{"compound": "monoclinic magnesium nickel oxide Mg4NiO5", "space_group": "C2/m", "system": "(100)-oriented surface, t_film = 17.1 Å", "method": "vdW-DF2", "remark": "doubtful: it includes the strain energy of another functional's geometry", "surface formation energy [J/m^2]": 3.12}
{"compound": "orthorhombic intermetallic PtPd2Cu", "space_group": "Cmcm", "system": "(001)-oriented surface, t_film = 5.7 Å", "method": "DFT-HSE06", "workfunction [eV]": 5.27}
{"compound": "intermetallic BaY2Ag3", "system": "(110)-cut slab, film thickness ~8 Å, plane indexed on the ordered lattice, Ca replacing the outermost Ba atoms", "method": "DFT-PBEsol", "mean nearest-neighbor separation [Å]": 3.021, "thickness t measured between outermost atomic centres [Å]": 5.240, "minimum distance d_min from a substitution site to any atom in the rest of the slab [Å]": 3.411}
{"compound": "tetragonal intermetallic Ag9Cu", "space_group": "P4/m", "system": "(110)-oriented surface, t_film = 4.5 Å", "method": "DFT-HSE06", "remark": "doubtful: it includes the strain energy of another functional's geometry", "surface formation energy [J/m^2]": 0.95}
{"compound": "monoclinic copper tin arsenide CuSn2As3", "space_group": "Cc", "system": "S at the As position (site 2 of 3), 1/18 substitution", "method": "DFT-PBEsol", "substitution energy [eV]": 0.02}
{"compound": "rhombohedral lead bismuth sulfide PbBi2S4", "space_group": "R-3m", "system": "2D sheet, layer count 1", "method": "SCAN", "CBM depth below vacuum [eV]": 5.21}
{"compound": "Y6NiGe2", "space_group": "P-62m", "method": "DFT-r2SCAN", "compression modulus [GPa]": 64}
{"compound": "cubic HfB12 (hafnium dodecaboride)", "space_group": "Fm-3m", "method": "r²SCAN-L", "density of electronic states g(E) within roughly 0.4 eV on either side of the Fermi level [states/eV per atom]": 0.098}
{"compound": "tetragonal intermetallic Pt2ZnGa2", "space_group": "P4/mbm", "system": "(100)-oriented surface, t_film = 10.4 Å", "method": "r²SCAN+SOC", "workfunction [eV]": 4.89}
{"compound": "monoclinic iron mercury oxide FeHgO", "space_group": "C2/m", "system": "(100)-oriented surface, t_film = 4.3 Å", "method": "DFT-HSE06", "magnetic moment [μB per atom]": 1.33}
{"compound": "monoclinic scandium hafnium nitride ScHf4N5", "space_group": "C2/m", "system": "P at the N position (site 1 of 3), 1/15 substitution", "method": "r²SCAN+D3(BJ)-ATM", "density of electronic states g(E) within roughly 0.4 eV on either side of the Fermi level [states/eV per atom]": 0.270}
{"compound": "orthorhombic intermetallic Ta2Ru", "space_group": "Cmcm", "system": "neutral Ta monovacancy (next to 6 Ru and 8 Ta), supercell size: 36 atoms", "method": "MVS", "density of electronic states g(E) within roughly 0.4 eV on either side of the Fermi level [states/eV per atom]": 0.566}
{"compound": "intermetallic Mg3Ir2Ag", "system": "(110)-cut slab, film thickness ~11 Å, plane indexed on the ordered lattice, Pd replacing the outermost Ag atoms", "method": "BEEF-vdW", "density of electronic states g(E) within roughly 0.2 eV on either side of the Fermi level [states/eV per atom]": 0.470}
{"compound": "cubic strontium lanthanum gold germanide SrLaAuGe", "space_group": "F-43m", "system": "(110)-oriented surface, t_film = 10.6 Å", "method": "DFT-r2SCAN", "mean nearest-neighbor separation [Å]": 3.116, "extent of the slab's atomic coordinates along the surface normal [Å]": 8.692, "separation of the closest pair of atoms [Å]": 3.018}
{"compound": "intermetallic V4WRu", "system": "(110)-cut slab, ~8 Å thick, outermost Ru replaced by Rh", "method": "DFT (LDA)", "remark": "doubtful", "workfunction [eV]": 4.54}
{"compound": "hexagonal intermetallic WNi7", "space_group": "P-6m2", "system": "Mn at the Ni position (site 3 of 3), 1/21 substitution", "method": "r²SCAN+rVV10", "remark": "doubtful: the cells may be in different spin or electronic states, so their differences needn't come from the stated change", "density of electronic states g(E) within roughly 0.4 eV on either side of the Fermi level [states/eV per atom]": 1.069, "cell spin magnetic moment [μB]": 6.31}
{"compound": "Sn2OF2", "space_group": "C2/m", "system": "neutral O vacancy, 30-atom cell, from the pure elements", "method": "DFT-r2SCAN", "remark": "doubtful: it includes the strain energy of another functional's geometry", "energy of formation [eV]": 4.12}
{"compound": "trigonal Ti3Ta3C4Si2", "space_group": "P-3m1", "system": "neutral Ti-on-Ta antisite defect (3-fold site), supercell size: 48 atoms, reference: pure elements", "method": "DFT-r2SCAN", "energy of formation [eV]": -0.77}
{"compound": "orthorhombic intermetallic Hf2ZrNi", "space_group": "Pnma", "method": "DFT-r2SCAN", "cell length a [Å]": 5.966, "length of lattice vector b [Å]": 9.083, "c [Å]": 5.772, "density ρ [g/cc]": 10.76, "mean nearest-neighbor separation [Å]": 2.560, "separation of the closest pair of atoms [Å]": 2.537}
{"compound": "monoclinic scandium silver tin sulfide Sc2Ag2SnS6", "space_group": "C2/m", "system": "(010)-oriented surface, t_film = 16.7 Å", "method": "HSEsol", "remark": "doubtful: it includes the strain energy of another functional's geometry", "surface formation energy [J/m^2]": 0.85}
{"compound": "rhombohedral WSi4C5", "space_group": "R3m", "system": "vanadium at the W position, 1/4 substitution", "method": "DFT-HSE06", "density of electronic states g(E) within roughly 0.4 eV on either side of the Fermi level [states/eV per atom]": 0.146}
{"compound": "orthorhombic intermetallic Pd5Sn", "space_group": "Cmmm", "system": "(010)-oriented surface, t_film = 11.4 Å", "method": "DFT (LDA)", "density of electronic states g(E) within roughly 0.2 eV on either side of the Fermi level [states/eV per atom]": 0.964}
{"compound": "trigonal rubidium thallium sulfide RbTlS", "space_group": "P3m1", "method": "DFT-HSE06", "mean atomic volume [Å³/atom]": 35.3}
{"compound": "CrNi9Cu2", "space_group": "P4/mmm", "system": "neutral Cu-on-Ni antisite (site 1 of 4), 48-atom cell, from the pure elements", "method": "DFT-r2SCAN", "energy of formation [eV]": 0.28}